We ran DFT (r2SCAN) on sodalite-type tetracalcium trialuminate and found that its band center of the strongest IR absorption is 814 cm-1, its absolute infrared intensity of the most intense band is 5711 km/mol, its total infrared intensity is 13610 km/mol and its maximum polar-mode LO frequency ωLO is 907 cm-1. We ran r2SCAN+rVV10 and r2SCAN on BaSc2Te4 (barium scandium telluride) (space group Pnma) and found that its band center of the strongest IR absorption is 196 cm-1, its absolute infrared intensity of the most intense band is 700 km/mol, its total infrared intensity is 2932 km/mol and its maximum polar-mode LO frequency ωLO is 250 cm-1. When gamma′-gallium selenide (space group R-3m) is calculated with r2SCAN+rVV10 and r2SCAN, the band center of the strongest IR absorption is 212 cm-1, the absolute infrared intensity of the most intense band is 274 km/mol, the total infrared intensity is 294 km/mol and the maximum polar-mode LO frequency ωLO is 253 cm-1. We ran DFT (r2SCAN) on α-strontium cyanamide and found that its band center of the strongest IR absorption is 2055 cm-1, its absolute infrared intensity of the most intense band is 2087 km/mol, its total infrared intensity is 3519 km/mol and its maximum polar-mode LO frequency ωLO is 2160 cm-1.